[r2SCAN meta-GGA] O interstitial in amorphous In-Ga-O (In:Ga = 2:1), charge -2, as an oxide ion, with O bonded to Ga at 2.04 Å, In at 2.08 Å, In at 2.19 Å, In at 2.22 Å (remark: a learned potential made the glass): highest local vibrational mode frequency of the defect (harmonic, frozen host) = 548 cm^-1, QTAIM charge of that O atom = -1.30 e
[DD-r²SCAN] diamond (carbon), interstitial C, in its lowest form at each charge: lowest principal value of the defect elastic dipole, q = -1, Fermi energy at the valence-band maximum (expansion positive) = 13.5 eV, intermediate principal component of the defect elastic dipole in charge state -1, Fermi energy at the valence-band maximum, positive for a defect that expands the host = 15.9 eV, P_1 in the -1 charge state for E_F = E_v (elastic dipole principal values ordered P_1 ≥ P_2 ≥ P_3, positive for dilatation of the crystal) = 66.8 eV
[r²SCAN-D4//ωB97X-D3(BJ)] gas-phase formation of SiH₃SiF₃ and SiH₃F from SiF₄ and Si₂H₆ by silylation (remark: not checked against measurements): activation enthalpy at 298 K relative to the separated reactants on the singlet surface = 221.2 kJ/mol
[r2SCAN meta-GGA] glassy Ga₂O₃, Ga atom (bonded to 4 O; to 5 O without the defect; 2.19 Å from the defect) at an O vacancy holding one H (charge -1; as H on metal; the missing O was bonded to 4 Ga; nearest metals Ga at 1.9 Å, Ga at 2.1 Å, Ga at 2.2 Å, Ga at 2.3 Å and Ga at 3.2 Å) (remark: such values missed their lab check; a learned potential made the glass; metals trap two of the electrons, and in HSE06 such forms are almost never as stable as charge +1): NQCC C_Q for Ga-71 = 27.3 MHz, quadrupolar asymmetry = 0.18
[r²SCAN+rVV10] hydroxylated monoclinic ZrO2(-111), with 4.5 bridging OH per nm², reaction O-H* + HfCl4 → O-HfCl3* + HCl at a full inhibitor layer of butanethiol (bound by BuSH + OH* → C4H9S* + H2O; 3.0 per nm²), less one molecule per cell,, 1.33 nm² cell (remark: not checked against measurements; from a constrained structure, not a true saddle; the products lie above the transition state): ΔE‡ relative to the separated reactants = -1.98 eV, change in transition-state energy due to the inhibitor (inhibited − uninhibited, most favorable site on each) = 0.39 eV
[r²SCAN ΔSCF on r²SCAN+rVV10 geometries] HfO₂ (amorphous, 6.7 surface OH per nm²), F atom (bonded to W, and to Hf of the surface) of intact adsorbed WF6, coverage 0.84 per nm² (remark: its lab check passed, but had no case like this; one small patch, and a learned potential made the glass; partly dissociated, with a bond stretched by over 18%; a bond of the surface opens): F 1s binding energy (referenced to the vacuum level of the adsorbate-free surface, calibrated to one measured line) = 689.38 eV
[harmonic transition-state theory on optB88-vdW//rev-vdW-DF2] cyclo[CH₂CHCHCH₂CHCHCHCH]* + O* → cyclo[CH₂CHCHCHCHCHCHCH]* + OH* on Cu(111) (remark: the same calculation in rev-vdW-DF2 missed its lab check on barriers): base-10 logarithm of the per-site forward rate constant in s⁻¹ at 200 °C and unit coverages = 11.4, base-10 logarithm of the per-site forward rate constant in s⁻¹ at 300 °C and unit coverages = 11.7, base-10 logarithm of the per-site forward rate constant in s⁻¹ at 400 °C and unit coverages = 12.0, log10 of the reverse rate coefficient in s⁻¹ per surface site at 300 °C, for unit coverages of the reacting species = 5.1
[rev-vdW-DF2//r²SCAN+rVV10] bulk MgCl2 (R-3m), etch reaction MgCl2(s) + 2 C2H6(g) → Mg(C2H5)2(g) + 2 HCl(g) (remark: only r2SCAN+rVV10 has a lab check's verdict): overall reaction energy per removed atom = 7.12 eV
[HSE06-D3//r²SCAN+rVV10] TiCl4 adsorbed on bare anatase TiO2(001), coverage 0.78 per nm², intact (remark: not checked against measurements; partly dissociated, with a bond stretched by over 18%; the real surface's reconstruction is left out; at best metastable, as a reacted form is lower in r2SCAN+rVV10; a bond of the surface opens): E_slab+ads − E_slab − E_ads,free = -3.92 eV
[HSE06 hybrid DFT] α-quartz silica, vacancy on the Si sublattice neighboring a H interstitial, charge -2, spin 1/2, about C1 symmetry, nucleus: O with 1 Si at 1.64 Å, with the most spin: isotropic ¹⁷O hyperfine constant A_iso = -45.5 MHz, anisotropic part b of the ¹⁷O hyperfine interaction (A∥ = a_iso + 2b) = -135 MHz, ¹⁷O quadrupolar coupling constant C_Q = -13.5 MHz, η_EFG = 0.46, atomic spin population (Voronoi partitioning) = 0.883 electrons, s contribution to the site's PAW-sphere spin magnetisation = 0.012 electrons
[r2SCAN meta-GGA] indium phosphide (InP) (No. 216), in tension along [211], other stresses relaxed: lowest normal-mode frequency of a small supercell at tensile strain ε = 17.5% (centre-of-mass translations omitted, negative for an unstable mode) = 1.15 THz
[PBEsol + Boltzmann transport] bcc Mo(100) surface with randomly deposited N at a coverage of 8.2 atoms/nm² after annealing, mean of 2 samples, 159 Å² surface cell (remark: the same calculation in r2SCAN missed its lab check; the bare face reconstructs in this cell): fraction of drift momentum lost in surface scattering, 1 - p (0 if specular) = 0.658, surface-scattering contribution to the resistivity–thickness product per surface, thick-film limit = 8.07 μΩ cm nm
[ωB97M-V//ωB97X-D3(BJ)] gas-phase dissociation TeMeCl → TeCl + CH3 (remark: not checked against measurements): BDE at 0 K = 2.21 eV
[LAK on r²SCAN geometries] In-Ga-Zn oxide (amorphous, 2:2:1 metal atomic ratio), Ga atom (bonded to 6 O; 3.16 Å from the defect) at interstitial H (charge +1; as a hydroxyl; nearest metals Ga at 2.4 Å, Zn at 2.6 Å, In at 2.7 Å, Ga at 2.8 Å and In at 2.9 Å) (remark: such values missed their lab check; a learned potential made the glass): NQCC C_Q for Ga-71 = -3.1 MHz
[PBE0-D3(BJ)//ωB97X-D3(BJ)] the gas-phase dissociative electron attachment e⁻ + HfF3(NH3) → HfF2(NH3)⁻ (as loosely held pieces) + F (remark: not checked against measurements): thermochemical threshold at 0 K = 6.49 eV
[r2SCAN meta-GGA] rhodium aluminide (RhAl) (No. 221), F replacing Al: relaxation volume V_rel calculated with a supercell of 216 lattice sites = -1.6 Å3, d_min(defect–Rh) = 2.64 Å, Bader charge of the F defect atom = -0.74 e
[transition-state theory on ωB97M-V//r²SCAN+rVV10] In₀.₅Ga₀.₅P(001)-2×2:H, reaction PH3(g) + H* → PH2* + H2(g) (exchange with a surface group; the molecule's H atom bonds to the surface group's H atom, and the rest of the molecule stays on the surface) at a surface P atom, one H on each dimer, 1.28 nm² cell (remark: not checked against measurements; one random arrangement of the alloy): common logarithm of the barrier-crossing frequency per free site, in s⁻¹, from the gas at 1 Torr and 400 °C = -12.4, common logarithm of the barrier-crossing frequency per free site, in s⁻¹, from the gas at 1 Torr and 550 °C = -9.6, common logarithm of the barrier-crossing frequency per free site, in s⁻¹, from the gas at 1 Torr and 700 °C = -7.7, log10 of the rate constant in s⁻¹ from the adsorbed state at 400 °C = -6.0, log10 of the rate constant in s⁻¹ from the adsorbed state at 550 °C = -2.9, log10 of the rate constant in s⁻¹ from the adsorbed state at 700 °C = -0.6
[r2SCAN meta-GGA] In-Ga-O in the amorphous phase (In:Ga at. ratio 1:1), O atom (neighbours Ga at 1.81 Å (which has 4 O), Ga at 1.86 Å (4 O), In at 2.15 Å (6 O); 3.2 Å from the defect) at an O vacancy holding one H (charge +1; as H on metal; the missing O was bonded to 1 In and 2 Ga; nearest metals Ga at 1.7 Å, In at 2.2 Å, Ga at 2.8 Å, In at 3.4 Å and Ga at 3.6 Å) (remark: such values missed their lab check; a learned potential made the glass; includes a lasting rearrangement of the glass): ¹⁷O QCC (C_Q) = 4.40 MHz, quadrupolar asymmetry = 0.42
[LAK on r²SCAN geometries] In-Ga-Zn oxide (amorphous, 2:1:2 metal atomic ratio), O atom (bonded to 3 In and 1 Ga at 1.92 to 2.45 Å), defect-free, quenched sample 1 (remark: such values missed their lab check; a learned potential made the glass): ¹⁷O QCC (C_Q) = 3.03 MHz
[r2SCAN meta-GGA] glassy In₂O₃, O atom (bonded to 3 In; 2.00 Å from the defect) at an O vacancy (charge +2; the missing O was bonded to 4 In; nearest metals In at 2.2 Å, In at 2.4 Å, In at 2.4 Å, In at 2.7 Å and In at 4.0 Å) (remark: such values missed their lab check; a learned potential made the glass): ¹⁷O QCC (C_Q) = 4.10 MHz, quadrupolar asymmetry = 0.33
[r²SCAN-D4//ωB97X-D3(BJ)] gas-phase dissociative ionization e⁻ + GeMe3(acac) → GeMe2(acac) + CH3⁺ + 2 e⁻, acac: acetylacetonato (remark: not checked against measurements): thermochemical threshold at 0 K = 12.30 eV
[r2SCAN meta-GGA] w-AlN:Y with Y at 16.7% of cation sites, (0001) film at +1% biaxial strain, one quasi-random Al40Y8N48 cell (remark: not checked against measurements): stiffened longitudinal acoustic velocity along c = 9.18 km/s
[r²SCAN molecular dynamics] AlN (P63mc), recoiling N atom, wurtzite structure, bonded to 4 Al, 192-atom cell at 0 K, kicked about 3° off [11-20], 38° from pointing at a bonded neighbour, on a line that passes 0.2 Å from the N atom 3.1 Å ahead, one trajectory after a recoil of 20.6 eV: residual Al vacancy count = 0.00, residual N vacancy count = 1, total number of atoms left in interstitial, off-lattice or antisite positions = 2, N_repl (same-species replacements) = 0.00, final displacement of the primary knock-on atom = 3.6 Å
[r²SCAN+rVV10] polar o-Hf₀.₅Zr₀.₅O₂ with 6.25% of the cations replaced by Ho and 1.56% of the O sites left vacant as compensation, stress-free, one quasi-random Hf15Zr15Ho2O63 cell, single domain, axis 1 the long one and 3 along the polarization as counted from fluorite (remark: not checked against measurements): d33 = -2.4 pm/V, d31 = -1.6 pm/V, d32 = -2.7 pm/V, d15 = -2.2 pm/V, d24 = 7.5 pm/V, effective piezoelectric coefficient d33,f of a clamped film along c = -3.82 pm/V